{"formula": "Mg5CdO6", "sg": "P4/mmm", "case": "on the lattice of Mg5ZnO6", "xc": "r²SCAN", "theoretical band gap [eV]": 2.34}
{"formula": "W2MnCr3", "sg": "Amm2", "xc": "DFT-LDA", "near-Fermi-level density of states (DOS, window half-width ≈ 0.2 eV) [states/eV per atom]": 1.008}
{"formula": "Ni4Se3O", "sg": "I-42m", "xc": "PBEsol+DMFT", "largest paramagnetic-state d-shell local moment at long times [μB]": 0.236, "maximum instantaneous local moment of a d shell [μB]": 1.018, "quasiparticle mass enhancement": 1.830}
{"formula": "Sc2In2Y3N7", "sg": "R3m", "xc": "PET-OMat-S (machine-learned potential)", "remark": "without LO-TO splitting", "top zone-centre optical mode [cm^-1]": 576}
{"formula": "Al2ZrO5", "sg": "Cmcm", "case": "-0.5% biaxial strain in the (001) plane", "xc": "rigid-ion Morse (force field)", "volume [Å³ per atom]": 11.2}
{"formula": "Ti3ZnAl3Si2", "sg": "P-62m", "xc": "r²SCAN", "volume [Å³ per atom]": 15.0}
{"formula": "AuGaS2", "sg": "R-3m", "xc": "HSE", "electron band mass [m_0]": 0.27}
{"formula": "Hf2TiNbN4", "sg": "P3m1", "xc": "GGA-PBEsol", "ρ(300 K) [uOhm cm]": 34.5}
{"formula": "LiLu2TaO6", "sg": "P21/c", "case": "on the lattice of LiLa2TaO6", "xc": "DD-r2SCANH", "theoretical lowest direct band-gap energy E_dir [eV]": 6.685}
{"formula": "yttrium hafnate", "sg": "C2/m", "xc": "HSE", "volume [Å³ per atom]": 16.1}
{"formula": "Al4P3N", "sg": "P-43m", "xc": "GFN1-xTB (tight binding)", "polycrystalline transverse sound velocity [km s⁻¹]": 3.964, "Debye temperature derived from elastic moduli [K]": 491.7}
{"formula": "Zr3In", "sg": "Pmmm", "xc": "r²SCAN", "remark": "doubtful", "⟨vF⟩ [10⁵ m/s]": 2.588}
{"formula": "Ti6Al2O", "sg": "Fm-3m", "xc": "MS1", "E_form [eV per atom]": -0.86}
{"formula": "La2Cu3Si", "sg": "Pmm2", "xc": "r²SCAN", "Debye temperature derived from elastic moduli [K]": 213.1}
{"formula": "MgIn2", "sg": "Cmmm", "xc": "HISS", "theoretical band gap [eV]": 0.00}
{"formula": "RbKAu4P2", "sg": "I-4", "xc": "MACE-MPA-0 (machine-learned potential)", "volume [Å³ per atom]": 32.9}
{"formula": "LaZr2Ga2", "sg": "Fmmm", "xc": "r²SCAN", "near-Fermi-level density of states (DOS, window half-width ≈ 0.4 eV) [states/eV per atom]": 1.078, "largest normal-mode wavenumber at the simulation cell's Brillouin-zone center [cm^-1]": 218.5}
{"formula": "Ir3Ga2Al", "sg": "P4/mmm", "xc": "GGA-PBEsol", "ρ(300 K) [uOhm cm]": 10.6}
{"formula": "CoAl3", "sg": "P4/mmm", "xc": "PET-OMat-S (machine-learned potential)", "volume [Å³ per atom]": 14.2}
{"formula": "Ge2SSeTe2", "sg": "C2", "xc": "GGA-PBEsol", "remark": "without LO-TO splitting", "top zone-centre optical mode [cm^-1]": 351}
{"formula": "V5Mo3", "sg": "Cmmm", "xc": "AM05", "volume [Å³ per atom]": 13.8}
{"formula": "ordered InAs0.2Sb0.8", "sg": "Imm2", "xc": "PET-OMAD-S+D3(BJ) (machine-learned potential)", "Debye temperature derived from elastic moduli [K]": 198.9}
{"formula": "dinickel boride", "sg": "I4/mcm", "case": "-2% biaxial strain in the (001) plane", "xc": "optB88-vdW", "near-Fermi-level density of states (DOS, window half-width ≈ 0.2 eV) [states/eV per atom]": 0.554}
{"formula": "Hg2AsI2", "sg": "P-1", "case": "at 6 GPa", "xc": "DFT-LDA", "volume [Å³ per atom]": 25.3}